gas-phase dissociative ionization e⁻ + Y(OH)(OEt)2 → Y(OEt)2⁺ + OH + 2 e⁻ | B2GP-PLYP-D3(BJ)//ωB97X-D3(BJ) (remark: not checked against measurements) | thermochemical threshold at 0 K 10.61 eV
a shorted capacitor of wurtzite Al0.67Sc0.33N (0001) between Mo(110) electrodes, 8 cation planes thick, ordered alloy with zigzag chains of the rarer cation, bcc Mo strained to fit the film, abrupt single-domain model, polarized from bottom to top, with one N vacancy in the layer of cation plane 7 from the bottom, one per 83 Å², neutral cell, planes counted from the interface that the polarization points away from | r2SCAN+rVV10 (remark: not checked against measurements) | band shift due to the defect at cation plane 1, relative to E<sub>F</sub> -0.02 eV | band shift due to the defect at cation plane 2, relative to E<sub>F</sub> -0.07 eV | band shift due to the defect at cation plane 3, relative to E<sub>F</sub> -0.14 eV | band shift due to the defect at cation plane 4, relative to E<sub>F</sub> -0.23 eV | band shift due to the defect at cation plane 5, relative to E<sub>F</sub> -0.30 eV | band shift due to the defect at cation plane 6, relative to E<sub>F</sub> -0.32 eV
copper (space group Fm-3m), (111) cleavage through a layer of substitutional Sn on Cu sites, 18.09 Sn per nm² or 1 per primitive cell of the plane, neutral cell, cut between atomic planes 2.06 Å apart | RPBE on rescaled r2SCAN geometries (remark: the same calculation in r2SCAN missed its lab check) | relaxed ΔW<sub>sep</sub> per Sn atom (bulk-to-surface E<sub>seg</sub>, negative if embrittling) -0.52 eV | relative shift of the relaxed separation work from the pure-crystal value -63.6 %
Si dangling bond with three C neighbors and an added O atom near the polar 4H-SiC/SiO<sub>2</sub> interface in model 3, 0.7 Å into the 4H-SiC from interface 1, the Si face, (0001), of 4H-SiC against SiO2 | r²SCAN (remark: one site in one model; the site was built around H, so may be tight; a lower structure may be missing; the passivant also bonds to other atoms; the defect moves or rebonds away from this site; not checked against measurements) | binding energy E<sub>b</sub> referenced to an isolated O atom, positive for a bound state, with the defect charge unchanged at +1 3.53 eV
polar orthorhombic (Pca21) HfO2 with La on 6.25% of the cation sites and compensating vacancies on 1.56% of the O sites, clamped to the polar phase's (001) plane at -3% biaxial strain, in its own lowest orientation, one quasi-random Hf30La2O63 cell | HSE06 on r2SCAN+rVV10 geometries (remark: not checked against measurements) | theoretical band gap (counting any defect levels) 5.15 eV
cluster of 2 manganese atoms on a clean NiSi(010) surface, orientation given in Pnma with b the shortest axis, lowest form found, including any reaction with the surface | r2SCAN+rVV10 (remark: this method missed its lab check; may include a change of the surface itself; it reacts with the surface, and a lower structure may well be missing; the thin slab distorts; the surface is metastable, as it has a lower form) | energy gain per atom on clustering of isolated adatoms (positive if clustering is favorable) -0.03 eV | binding energy per atom relative to free atoms (positive = bound) 3.90 eV
non-crystalline In-Ga oxide of metal composition In:Ga = 2:1, O atom (neighbours In at 2.05 Å (which has 4 O), Ga at 2.16 Å (5 O), In at 2.19 Å (5 O), In at 2.53 Å (6 O)), defect-free, quenched sample 6, 1 eV broadening, energy scale calibrated to ZnO's measured peak | r2SCAN with a full core hole (remark: not checked against measurements; a learned potential made the glass) | O K-edge XAS peak cross-section (1st of 3 peaks) 1.05 Mb | O K-edge XAS intensity at the top of peak 2 of 3 (as a cross section) 0.77 Mb | σ<sub>abs</sub> at the 3rd of 3 O K-edge peaks 0.59 Mb
amorphous Ga<sub>2</sub>O<sub>3</sub>, O atom (bonded to 3 Ga; 2.86 Å from the defect) at an O vacancy holding one H (charge +1; as H on metal; the missing O was bonded to 3 Ga; nearest metals Ga at 1.9 Å, Ga at 2.2 Å, Ga at 2.2 Å, Ga at 3.2 Å and Ga at 3.4 Å) | HSE06 on r2SCAN geometries (remark: such values missed their lab check; a learned potential made the glass) | ¹⁷O quadrupolar coupling constant C_Q 5.98 MHz
SeCl⁻ formation through loss of neutral NiPr<sub>2</sub> in DEA to gaseous SeCl(NiPr<sub>2</sub>) | CCSD(T)//ωB97X-D3(BJ) (remark: not checked against measurements) | thermochemical threshold at 0 K -0.05 eV
fluorine-passivated Si(100)-2×1 surface with a single F on every dimer atom, C atom (in C8H24N4Ta; bonded to 3 H and N; one of 8 alike) of reacted Ta(NMe2)5 (split into C8H24FN4Ta (with F from the slab, with no bond to the surface) and C2H6N (on Si)), coverage 0.85 per nm² | r2SCAN on r2SCAN+rVV10 geometries (remark: other products may be lower) | ground-state Bader charge of C 0.36 e | atoms-in-molecules (AIM) charge on C with the core vacancy present and its charge counted -0.74 e | number of electrons gained by the adsorbate on core-hole formation from Bader analysis, which overestimates the charge transfer 0.11 | highest minus lowest initial-state C 1s core-level shift (CLS) among like atoms 0.56 eV
a single Ta adatom at a B step (with a triangular microfacet) of Pt(111) | transition-state theory on r2SCAN+rVV10 with PBEsol's prefactor (remark: this method missed its lab check on barriers; the adatom is metastable, as it's lower once it enters or rearranges the surface; the slab's magnetism may be an artefact; the prefactor is assumed, and may be tenfold off) | push-out rate per path for descending the step at 25 °C 1.6e+11 s⁻¹
non-crystalline Ga-Zn oxide of metal composition Ga:Zn = 1:5, Zn atom (bonded to 4 O; 2.43 Å from the defect) at interstitial H (charge -1; as a hydroxyl; nearest metals Zn at 2.2 Å, Zn at 2.4 Å, Zn at 2.4 Å, Zn at 2.4 Å and Zn at 2.8 Å) | r²SCAN (remark: such values missed their lab check; a learned potential made the glass; it may ionize in a larger cell; metals trap two of the electrons, and in HSE06 such forms are almost never as stable as charge +1; includes a lasting rearrangement of the glass) | electric quadrupole interaction constant C_Q(⁶⁷Zn) -17.5 MHz | EFG asymmetry parameter η 0.78
CH<sub>3</sub>C(O)CHCCH<sub>2</sub>(ads) → CH<sub>2</sub>CCHC(CH<sub>2</sub>)O(ads) + H(ads) on RuAl(110) with mixed Al/Ru termination | RPBE//rev-vdW-DF2 (remark: not checked against measurements) | ΔE<sub>rxn</sub> (species adsorbed separately) 0.16 eV
carbon (space group Fd-3m), nitrogen at an interstitial site (N<sub>i</sub>), net spin 0 μB at charge +1 and 1 μB at charge 0 | HISS (remark: such values missed their lab check) | relaxation energy in charge state +1, from the equilibrium geometry of charge state 0 0.11 eV | dimensionless Huang–Rhys coupling constant S for the defect relaxing in charge state +1 from its charge 0 geometry 1.2 | effective harmonic phonon energy of the q = +1 potential energy curve in the +1/0 configuration coordinate diagram 91 meV | relaxation energy in charge state 0, from the equilibrium geometry of charge state +1 0.12 eV | dimensionless Huang–Rhys coupling constant S for the defect relaxing in charge state 0 from its charge +1 geometry 1.3 | effective harmonic phonon energy of the q = 0 potential energy curve in the +1/0 configuration coordinate diagram 96 meV
4-layer GaSe with AbbA CaaC AbbA BccB stacking, sites lettered from the bottom, anions in capitals | optB86b-vdW (remark: not checked against measurements) | lattice constant (fixed at the monolayer value) 3.773 Å | ΔV (top vacuum − bottom vacuum) -23.5 mV | out-of-plane 2D polarization (positive upward) -0.208 pC/m
zinc-blende GaAs (space group F-43m), interstitial Ta, charge +1, spin 1, about C3v symmetry, nucleus: As with 4 Ga at 2.38 to 2.46 Å, 5.08 Å from the atom with the most spin, mean of 3 alike | DD-PBE0 on HSE06 geometries (remark: the isotropic part lacks core polarization) | isotropic part of the ⁷⁵As hyperfine interaction 23.2 MHz | b(⁷⁵As) (anisotropic hf term, A∥ = a + 2b) 1.47 MHz
the reaction HCOOH* → CHOH* + O* on Ru(0001) precovered with 1.9 chd per nm², 1.59 nm² cell, chd: 1,3-cyclohexadiene | optB88-vdW//rev-vdW-DF2 (remark: the same calculation in rev-vdW-DF2 missed its lab check on clean surfaces' barriers; any barrier to entering the layer is left out) | transition-state energy relative to the gas-phase reactant -0.15 eV
fourth transition state in the aqueous cleavage of the Si-N bond of SiF3-N(SiH3)2 (a cluster model of silicon nitride) by F⁻, 2 further explicit waters, etchant at 1 mol/L, associative path; at this point: Si-N breaks | B3LYP-D4/C-PCM | Si–N(leaving group) distance 2.585 Å | magnitude of the imaginary frequency ν‡ 81 cm-1
bare (100)-oriented TiN surface, ordered monolayer of the amine C4H11N (R-NH2 → RNH2*, R = butyl), 3.74 molecules per nm², 1 per cell | r2SCAN+rVV10 on rev-vdW-DF2 geometries (remark: this kind of calculation missed its lab check; such changes were mostly too negative) | work function change upon coating -1.50 eV
V_O–2H complex near the interface of a-HfO<sub>2</sub> on a-SiO<sub>2</sub>, 2.7 Å into the amorphous HfO2 from interface 1 | HSE (remark: one site in one model) | net spin moment, q = -1 1 Bohr magnetons | maximum Hirshfeld spin moment on a single atom (Hf), charge state -1 0.41 Bohr magnetons
ZrO<sub>2</sub>(-111) (monoclinic, hydroxylated, bridging OH at 4.5 nm⁻²), surface Zr atom (bonded to 6 O, and to N of the adsorbate; 1.2 Å below the adsorbate-free surface's top heavy atom) beside the adsorbed product of the step O-H* + SiH(NMe2)3 → O-SiH(NMe2)2* + HNMe2, coverage 0.75 per nm² | r2SCAN ΔSCF on r2SCAN+rVV10 geometries (remark: its lab check passed, but had no case like this; the product may have lower forms; less sure for a transition metal in a compound) | Zr 3d5/2 relative binding energy (substrate line set to zero) 0.26 eV | initial-state contribution to the substrate-referenced zirconium 3d5/2 binding-energy shift 0.31 eV | screening component of the substrate-referenced zirconium 3d5/2 binding-energy shift -0.05 eV
isolated Mn atom adsorbed at the B-type ledge of Ag(111) (triangular microfacet geometry) | transition-state theory on PBEsol with r2SCAN+rVV10's prefactor (remark: the same calculation in r2SCAN+rVV10 missed its lab check on barriers; only a scale, as the barrier is under 3 kT) | single-path rate of terrace migration by hopping at 25 °C 2.5e+11 s⁻¹ | single-path rate of terrace migration by hopping at 100 °C 3.7e+11 s⁻¹ | single-path rate of terrace migration by hopping at 250 °C 5.7e+11 s⁻¹ | single-path rate of terrace migration by hopping at 400 °C 7.2e+11 s⁻¹
solid C4H10BCl3O (SMILES CC[O+](CC)[B-](Cl)(Cl)Cl), molecular crystal, space group Pbcn, 8 formula units per primitive cell | r2SCAN-D4//rev-vdW-DF2 (remark: the same calculation in rev-vdW-DF2 missed its lab check on differences between like compounds; melting and decomposition are ignored) | log10 vapour pressure (Pa) at 25 °C 0.5 | log10 vapour pressure (Pa) at 50 °C 1.6 | log10 vapour pressure (Pa) at 100 °C 3.4 | log10 vapour pressure (Pa) at 150 °C 4.8 | sublimation temperature at 1 Torr vapor pressure 336 K
clean C54-TiSi<sub>2</sub>(001), surface Ti atom (bonded to 7 Si, and to F of the adsorbate; level with the adsorbate-free surface's top heavy atom) beside reacted SF4 (split into S (on Si and Ti), 3 × F (on Ti) and F (on Si and Ti)), coverage 0.64 per nm² | r2SCAN on r2SCAN+rVV10 geometries (remark: the thin slab distorts; the surface is metastable, as it has a lower form; other products may be lower) | ground-state Bader charge of Ti 1.29 e | atoms-in-molecules (AIM) charge on Ti with the core vacancy present and its charge counted 0.89 e